Simulation summary

Co15 Mn2 Sm2 in R-3m by r2SCAN meta-GGA (remark: 4f moments left out) → magnetic moment per atom 1.66 Bohr magnetons per atom
Fe1 Sn1 W2 in I4/mmm by r2SCAN meta-GGA (remark: the magnetic order is undecided) → magnetic moment per atom 0.57 Bohr magnetons per atom
Fe3Ni2CuSi12 in P4/mmm by r2SCAN meta-GGA → magnetic moment per atom 0.00 Bohr magnetons per atom
ZrCoPd2 in Pm by r2SCAN meta-GGA (remark: the magnetic order is undecided) → magnetic moment per atom 0.33 Bohr magnetons per atom
Co1 Cu1 Mg1 O3 in P2_1/c by r²SCAN+U (remark: the magnetic order is undecided) → magnetic moment per atom 0.33 Bohr magnetons per atom
TaWMn3Si in P63mc by r2SCAN meta-GGA → magnetic moment per atom 0.00 Bohr magnetons per atom
Ge1 Sn2 in P4_2/ncm by r2SCAN meta-GGA → magnetic moment per atom 0.00 Bohr magnetons per atom
B1 Be2 C1 N1 in Pmmn by r2SCAN meta-GGA → magnetic moment per atom 0.00 Bohr magnetons per atom